First-principles data

Compound & System & Functional & Remark & Result \\
\hline
a-InGaZnO (In:Ga:Zn = 1:1:2) & O atom (bonded to 1 Ga and 2 Zn; to 1 Ga and 3 Zn without the defect; 2.92 Å from the defect) at an O vacancy (charge 0; the missing O was bonded to 1 In and 2 Zn; nearest metals In at 1.8 Å, Zn at 1.8 Å, Zn at 2.2 Å, Zn at 2.8 Å and In at 3.4 Å) & HSE06 on r²SCAN geometries & such values missed their lab check; a learned potential made the glass & quadrupole coupling C_Q of ¹⁷O 3.23 MHz \\
non-crystalline InGaZnO4 & O atom (bonded to 1 In, 1 Ga and 2 Zn; 3.08 Å from the defect) at interstitial H (charge -1; as a hydroxyl; nearest metals Ga at 2.4 Å, Zn at 2.6 Å, In at 2.8 Å, Ga at 3.1 Å and Zn at 3.3 Å) & LAK on r²SCAN geometries & such values missed their lab check; a learned potential made the glass; metals trap two of the electrons, and in HSE06 such forms are almost never as stable as charge +1; includes a lasting rearrangement of the glass & quadrupole coupling C_Q of ¹⁷O -3.65 MHz \\
a-InGaZnO (In:Ga:Zn = 4:2:3) & O atom (bonded to 1 In and 2 Ga; 3.26 Å from the defect) at an O vacancy (charge +2; the missing O was bonded to 1 Ga and 2 Zn; nearest metals Zn at 2.0 Å, Ga at 2.1 Å, Zn at 2.3 Å, In at 3.5 Å and Ga at 3.6 Å) & r²SCAN & such values missed their lab check; a learned potential made the glass & quadrupole coupling C_Q of ¹⁷O 4.28 MHz; field-gradient asymmetry η 0.15 \\
a-InGaZnO (In:Ga:Zn = 3:1:2) & O atom (bonded to 1 In and 3 Zn; 3.79 Å from the defect) at an O vacancy holding one H (charge +1; as H on metal; the missing O was bonded to 2 In and 1 Ga; nearest metals In at 2.0 Å, In at 2.4 Å, Ga at 2.4 Å, Ga at 3.2 Å and Zn at 3.5 Å) & r²SCAN & such values missed their lab check; a learned potential made the glass & quadrupole coupling C_Q of ¹⁷O 3.10 MHz; field-gradient asymmetry η 0.47 \\
amorphous Ga-Zn oxide (Ga:Zn = 1:2) & O atom (bonded to 1 Ga and 3 Zn at 1.87 to 2.16 Å), defect-free, quenched sample 1 & HSE06 on r²SCAN geometries & such values missed their lab check; a learned potential made the glass & quadrupole coupling C_Q of ¹⁷O 3.50 MHz \\
non-crystalline In2O3 & O atom (bonded to 3 In; to 4 In without the defect; 3.81 Å from the defect) at an O vacancy (charge 0; the missing O was bonded to 4 In; nearest metals In at 1.6 Å, In at 1.8 Å, In at 2.2 Å, In at 2.5 Å and In at 3.6 Å) & r²SCAN & such values missed their lab check; a learned potential made the glass & quadrupole coupling C_Q of ¹⁷O 4.31 MHz; field-gradient asymmetry η 0.27 \\
amorphous In-Ga oxide (In:Ga = 2:1) & O atom (bonded to 3 In; 3.04 Å from the defect) at an O vacancy (charge 0; the missing O was bonded to 4 In; nearest metals In at 1.9 Å, In at 2.1 Å, In at 2.2 Å, In at 2.6 Å and In at 3.6 Å) & HSE06 on r²SCAN geometries & such values missed their lab check; a learned potential made the glass; it may ionize in a larger cell & quadrupole coupling C_Q of ¹⁷O 5.65 MHz \\
a-InGaZnO (In:Ga:Zn = 1:3:2) & O atom (bonded to 3 Ga at 1.87 to 1.88 Å), melt-quench model no. 4, without defects & r²SCAN & such values missed their lab check; a learned potential made the glass & quadrupole coupling C_Q of ¹⁷O 5.91 MHz; field-gradient asymmetry η 0.13 \\
a-InGaZnO (In:Ga:Zn = 1:1:4) & O atom (bonded to 1 In, 1 Ga and 1 Zn at 1.84 to 2.13 Å), melt-quench model no. 4, without defects & HSE06 on r²SCAN geometries & such values missed their lab check; a learned potential made the glass & quadrupole coupling C_Q of ¹⁷O 5.45 MHz \\
amorphous Ga2O3 & O atom (bonded to 3 Ga at 1.79 to 1.94 Å), defect-free, quenched sample 1 & r²SCAN with semicore states & such values missed their lab check; a learned potential made the glass & quadrupole coupling C_Q of ¹⁷O 5.02 MHz \\
amorphous oxide of In and Zn in the atomic ratio 2:1 & O atom (bonded to 2 In and 2 Zn; to 2 In and 1 Zn without the defect; 2.65 Å from the defect) at interstitial H (charge -1; as H on metal; nearest metals In at 1.8 Å, In at 2.1 Å, In at 2.7 Å, Zn at 3.1 Å and Zn at 3.4 Å) & r²SCAN & such values missed their lab check; a learned potential made the glass; usually not the lowest form at this charge; the sign means little, as η is near 1 & quadrupole coupling C_Q of ¹⁷O -2.57 MHz; field-gradient asymmetry η 0.90 \\
a-InGaZnO (In:Ga:Zn = 2:1:2) & O atom (bonded to 2 Ga and 1 Zn; 3.03 Å from the defect) at an O vacancy (charge +2; the missing O was bonded to 1 Ga and 3 Zn; nearest metals Ga at 1.8 Å, Zn at 2.0 Å, Zn at 2.2 Å, Zn at 2.7 Å and In at 3.6 Å) & HSE06 on r²SCAN geometries & such values missed their lab check; a learned potential made the glass & quadrupole coupling C_Q of ¹⁷O -5.01 MHz \\
a-InGaZnO (In:Ga:Zn = 1:3:6) & O atom (bonded to 1 In, 1 Ga and 1 Zn; 2.44 Å from the defect) at an O vacancy holding two H (charge +2; as one H on metal and a hydroxyl; the missing O was bonded to 1 In, 1 Ga and 1 Zn; nearest metals Ga at 2.1 Å, Zn at 2.5 Å, In at 2.7 Å, Zn at 3.3 Å and Ga at 3.5 Å) & HSE06 on r²SCAN geometries & such values missed their lab check; a learned potential made the glass & quadrupole coupling C_Q of ¹⁷O 4.50 MHz \\
amorphous oxide of In and Ga in the atomic ratio 3:1 & O atom (bonded to 4 In; 3.35 Å from the defect) at an O vacancy (charge +2; the missing O was bonded to 3 In and 1 Ga; nearest metals In at 2.2 Å, Ga at 2.3 Å, In at 2.3 Å, In at 2.8 Å and Ga at 3.1 Å) & r²SCAN & such values missed their lab check; a learned potential made the glass; the sign means little, as η is near 1 & quadrupole coupling C_Q of ¹⁷O -1.01 MHz; field-gradient asymmetry η 0.96 \\